{"compound": "Cl interstitial in amorphous In-Zn-O (In:Zn = 1:5)", "system": "charge -1, as a chloride ion, with Cl bonded to Zn at 2.44 Å, Zn at 2.57 Å, Zn at 2.76 Å, In at 2.76 Å", "method": "DFT-r2SCAN", "remark": "a learned potential made the glass", "harmonic wavenumber of the highest localised defect vibration (host immobilised) [cm⁻¹]": 242, "net charge on that Cl (Bader partitioning) [e]": -0.69}
{"compound": "interstitial Cl in a non-crystalline In-Ga-Zn mixed oxide (In:Ga:Zn = 1:2:1 by moles of metal)", "system": "charge -1, as a chloride ion, with Cl bonded to Ga at 2.39 Å, Zn at 2.43 Å", "method": "DFT-r2SCAN", "remark": "a learned potential made the glass", "harmonic wavenumber of the highest localised defect vibration (host immobilised) [cm⁻¹]": 264, "net charge on that Cl (Bader partitioning) [e]": -0.67}
{"compound": "one Cl atom replacing one O atom in amorphous In-Ga oxide (In:Ga atomic ratio 1:1)", "system": "charge +1, as a chloride ion, with Cl bonded to In at 2.50 Å, Ga at 2.50 Å, Ga at 2.53 Å, In at 2.82 Å", "method": "DFT-r2SCAN", "remark": "a learned potential made the glass", "harmonic wavenumber of the highest localised defect vibration (host immobilised) [cm⁻¹]": 300, "net charge on that Cl (Bader partitioning) [e]": -0.65}
{"compound": "interstitial F in amorphous In-Ga-Zn oxide (In:Ga:Zn = 3:1:1)", "system": "charge -1, as a fluoride ion, with F bonded to In at 2.11 Å, In at 2.24 Å", "method": "DFT-r2SCAN", "remark": "a learned potential made the glass", "harmonic wavenumber of the highest localised defect vibration (host immobilised) [cm⁻¹]": 406, "net charge on that F (Bader partitioning) [e]": -0.79}